Mg_Mo at the (112)[11̄0] symmetric tilt grain boundary in C11b MoSi₂, area per solute atom of 0.82 nm²
functional: RPBE
remark: not checked against measurements
effect of solute on work of separation, per solute atom, Rice-Wang (positive = cohesion-enhancing, negative = embrittling), ground-state solute site on either fracture surface: -1.56 eV

ScF₃(100), fivefold site, reaction Sc* + F* + SiBr4(g) → ScBr* + SiFBr3(g) at a top Sc atom (originally bonded to 5 F), 1.62 nm² surface cell
functional: rev-vdW-DF2//r²SCAN+rVV10
remark: not checked against measurements
energy change on ligand uptake: -0.40 eV

O⁻ formation from gaseous COBr by electron-induced ion-pair dissociation, leaving CBr⁺
functional: ωB97M-V//ωB97X-D3(BJ)
remark: not checked against measurements
thermochemical onset at 0 K: 14.87 eV

reactant complex of the gas-phase reaction NH3 + Si(OH)3(Si(OH)3) → SiH(OH)3 + Si(OH)3(NH2), singlet; second reactant: a molecular model of an oxygen vacancy, which is an Si-Si bond; surface modeled: silica
functional: PW6B95-D3(BJ)//ωB97X-D3(BJ)
remark: not checked against measurements
enthalpy at 298 K with respect to the infinitely separated reactants: -38.1 kJ/mol

tetragonal NiZn
functional: PBEsol
unit cell dimension a: 2.666 angstrom
unit-cell edge length c: 3.229 angstrom
measured: a = 2.76, c = 3.22 Å (β1, tetragonal AuCu type)

pristine Cu(111), reaction [C4H9S]* + AlMe2(OiPr) → Me* + [C4H9S]AlMe(OiPr) (AlMe2(OiPr) = isopropoxodimethylaluminium) at a full inhibitor layer of butanethiol (bound by BuSH → C4H9S* + ½ H2; 6.1 per nm²), 1.48 nm² supercell
functional: optB88-vdW//r²SCAN+rVV10
remark: not checked against measurements; from a constrained structure, not a true saddle
apparent activation energy relative to the separated reactants: 3.22 eV
activation energy E_a referenced to the adsorbed state: 3.76 eV

aqueous C6H9N3O2, singlet, protonated at amine N and ring N; ligand, in any protonation state: L-histidinate
functional: ωB97M-V/SMD//B3LYP-D4 with no outer waters
E(HOMO): -8.819 eV
ε_LUMO (orbital may be diffuse): 1.035 eV
solvation energy from a continuum solvent model: -175.1 kJ/mol
molecular electric dipole moment: 13.22 D

two-atom system of uncharged S and Sr in free space, lowest-energy state found, μ > 0 for Sr(δ+) polarity
functional: scalar-relativistic r²SCAN
electric dipole moment at an internuclear distance of 0.2 Å: 0.05 D
electric dipole moment at an internuclear distance of 0.25 Å: -1.24 D
electric dipole moment at an internuclear distance of 0.3 Å: -1.62 D
electric dipole moment at an internuclear distance of 0.35 Å: -1.27 D
electric dipole moment at an internuclear distance of 0.4 Å: -0.77 D
electric dipole moment at an internuclear distance of 0.45 Å: -0.56 D